Calculated properties

According to rev-vdW-DF2, the CCHCHCHO/Ru(10-11) adsorption system has a shortest bond from adsorbate C to surface Ru of 2.12 Å, a shortest bond from adsorbate O to surface Ru of 2.11 Å, a longest C-C bond length within the adsorbate of 1.47 Å, a longest C-H bond length within the adsorbate of 1.10 Å and a C-O bond length within the adsorbate of 1.37 Å.